Computed values

* tetragonal Zr₄CrGa₃ (space group I4/mcm): PBE maximum spin magnetic moment on a single atom 2.680 μ_B
* MoCo2Al (space group P4/mmm): PBEsol (remark: doubtful) maximum spin magnetic moment on a single atom 0.162 μ_B